DFT results

transfer of one hydrogen atom from AlH(CH₃)₂* to the surface, leaving Al(CH₃)₂*, on NiAl(110) (Al/Ni-terminated, 7.5 preadsorbed CH₃/nm²), A = 0.94 nm² by RPBE//rev-vdW-DF2 (remark: the layer has a lower arrangement that the search missed; counts from the reactant's rearranged layer; the top may be too high, as its layer is in a higher form than the reactant's) -> energy of the transition state relative to the gas-phase reactant 0.60 eV, energy of the transition state less that on the clean surface, both relative to the gas 1.60 eV